Simulation summary

- Nb₂SiC (P6₃/mmc, no. 194), spin-orbit: if heavy: r2SCAN meta-GGA logarithmic mean energy of the phonons that couple in r2SCAN, with any correction for spin-orbit coupling 30.2 meV, London penetration depth without defects in r2SCAN, with any correction for spin-orbit coupling 53 nm, coherence length without defects in r2SCAN, with any correction for spin-orbit coupling 2624 nm, product of λ and the phonons' mean square energy in r2SCAN, with any correction for spin-orbit coupling 610 meV²
- Ti3Po2O10 (P-4m2): HSE06 hybrid DFT formation energy -2.08 eV per atom
- MoSi2 (Fddd): r2SCAN meta-GGA net magnetic moment 0.00 μB per atom
- NaCd2AlTe4 (Pmn21): an optimally tuned hybrid (PBE-based) tuned share of exact exchange at short range 38.4 %, spread of the Wannier function that it's tuned on 2.95 Å²
- CuInP₄ (F222, no. 22): r2SCAN meta-GGA density 4.28 g/cm³, energy above competing phases 86 meV/atom, cohesive energy 3.45 eV/atom
- InSb₃Te₆ (P2₁/m, no. 11), (20-1) face: r2SCAN+rVV10 surface energy 0.27 J/m²
- InGaPb₂ (P2/c, no. 13): PBEsol with the coupling to phonons Sommerfeld coefficient γ 9.71 mJ/(mol K²)
- TlScSe₂ (R-3m, no. 166), temperature: 300, bands: hse06, carriers: electrons, doping: 19: r2SCAN's bands fitted to HSE06's (with spin-orbit coupling) band gap of the bands used, in HSE06 with spin-orbit coupling 0.88 eV
- CaCu₄Cd₂ (I4/mmm, no. 139), (101) face: r2SCAN meta-GGA surface energy 0.93 J/m²
- Li3Ag2Zn4 (P-3m1), (01-12) surface: r2SCAN meta-GGA work function 3.54 eV
- Nb(BO3)(TeO3) (P3): r2SCAN+rVV10 shear modulus 46 GPa, Young's modulus 106 GPa
- Na₃Au₅S₄ (Ccce, no. 68): r2SCAN meta-GGA volume 23.1 Å³ per atom
- Cd₂TaN₃ (Cmc2₁, no. 36), temperature: 300: Boltzmann equation in PET-MAD, on a structure that the potential relaxed and DFT didn't share of the lattice thermal conductivity that is tunnelling between modes at 300 K by the Boltzmann equation in a learned potential 1.21 %, share of the heat-carrying phonons' scattering that is by four-phonon collisions at 300 K by the Boltzmann equation in a learned potential 7.2 %, free path beyond which half of the heat is carried at 300 K by the Boltzmann equation in a learned potential 120.4 nm, lattice thermal conductivity along a at 300 K by the Boltzmann equation in a learned potential 13.23 W/(m K), lattice thermal conductivity along b at 300 K by the Boltzmann equation in a learned potential 14.10 W/(m K), lattice thermal conductivity along c at 300 K by the Boltzmann equation in a learned potential 15.44 W/(m K)
- Ag₂HgGeTe₄ (I-4, no. 82): Boltzmann transport at a constant relaxation time (r2SCAN's bands fitted to HSE06's, with spin-orbit coupling) conductivity mass with 10²⁰ holes per cm³ at 300 K 0.49 mₑ, Seebeck coefficient with 10²⁰ holes per cm³ at 300 K from the bands alone 94 μV/K, ratio of the best axis's peak power factor with electrons at 300 K to the worst axis's at that doping 1.0, ratio of the best axis's peak power factor with holes at 300 K to the worst axis's at that doping 1.0, complexity factor with 10²⁰ electrons per cm³ at 300 K 1.8, complexity factor with 10²⁰ holes per cm³ at 300 K 1.8
- YZr₂N₃ (P-3m1, no. 164), spin-orbit: if heavy: r2SCAN meta-GGA logarithmic mean energy of the phonons that couple in r2SCAN, with any correction for spin-orbit coupling 32.2 meV, London penetration depth without defects 41 nm, coherence length without defects in r2SCAN, with any correction for spin-orbit coupling 113 nm, spread of the superconducting gap over the Fermi surface in r2SCAN, with any correction for spin-orbit coupling 46 %, product of λ and the phonons' mean square energy in r2SCAN, with any correction for spin-orbit coupling 1007 meV²
- LiTiPdIn (F-43m): HSE06 hybrid DFT calculated least direct gap 1.38 eV
- CaCd2Sb2 (P-3m1), temperature: 600, bands: hse06, carriers: holes, doping: 19: perturbation theory (r2SCAN) electronic permittivity, as AMSET was given it 13.4
- Mg₃Nb₂O₈ (C2/m, no. 12): HSE06 hybrid DFT calculated least direct gap 6.07 eV
- LuBiB₁₅C₁₁N₁₅H₂₆Te₃ (P1, no. 1): HSE06 with spin-orbit coupling valley splitting of the valence edge in HSE06 0.000 meV, excess of the least direct gap over the band gap with spin-orbit coupling in HSE06 0.02 eV
- SnAs₂ (Pnnm, no. 58), (010) face: r2SCAN meta-GGA work function 4.66 eV
- GdAlNb₂O₆ (C2, no. 5): r2SCAN meta-GGA density 6.23 g/cm³, energy above competing phases 38 meV/atom, cohesive energy 6.84 eV/atom
- Ag2AuCrS4 (Pbam): r2SCAN meta-GGA largest atomic moment 2.74 μB, magnetisation 0.00 T, lead of parallel spins over the best other order -3 meV per magnetic atom
- Cs₂CdSiSe₄ (Pca2₁, no. 29): r2SCAN+rVV10 density 4.63 g/cm³, energy above competing phases 29 meV/atom, cohesive energy 3.36 eV/atom
- Pt₂SiS₆ (P-31m, no. 162): TASK calculated excess of the least direct gap over the band gap in TASK 0.04 eV